Computed values

interstitial O near the interface of amorphous Al2O3 on amorphous InGa3Zn2O8 (2.4 Å into the amorphous Al2O3 from interface 1, bonded to 3 Al + 1 O at charge 0, bonded to 4 Al at charge -2) was studied in HSE06 hybrid DFT (remark: one site in one model; shallow levels aren't counted), where its lowest-formation-energy charge state with the Fermi level at the valence band edge of amorphous InGa3Zn2O8 equals 0.00 e and its stable charge state with the Fermi level at the conduction band minimum of a-InGa3Zn2O8 equals -2 e.